{"compound": "Ca3Ag2", "space_group": "P4/mbm", "method": "DFT-PBEsol", "remark": "without LO-TO splitting", "highest zone-center phonon [cm-1]": 189}
{"compound": "V5RhPt4", "space_group": "#123", "method": "PET-OMat-S (machine-learned potential)", "remark": "without LO-TO splitting", "highest zone-center phonon [cm-1]": 284}
{"compound": "Ca2Pd2Au3", "space_group": "#12", "method": "SevenNet-l3i5 (machine-learned potential)", "remark": "without LO-TO splitting", "highest zone-center phonon [cm-1]": 188}
{"compound": "HgGa4As4S", "space_group": "#160", "method": "MACE-MPA-0 (machine-learned potential)", "remark": "without LO-TO splitting", "highest zone-center phonon [cm-1]": 310}